gaseous Cr(CO)5(NH3), name: amminepentacarbonylchromium by ωB97X-D3(BJ) -> θ_max(C–Cr–N) 179 deg